Calculations on a surface Hf atom (bonded to 6 O, and to O of the adsorbate; 1.2 Å below the adsorbate-free surface's top heavy atom) beside reacted H2O (split into OH (on Hf) and H (on O)) on bare monoclinic HfO2(-111) (coverage 0.76 per nm²) with r2SCAN ΔSCF on r2SCAN+rVV10 geometries (remark: its lab check passed, but had no case like this; other products may be lower; less sure for a transition metal in a compound) yield a XPS chemical shift of Hf 4f7/2 from the substrate component of -0.17 eV, an initial-state term of ΔEB(Hf 4f7/2) relative to the substrate line of -0.35 eV and a Hf 4f7/2 final-state shift vs. the substrate line of 0.18 eV.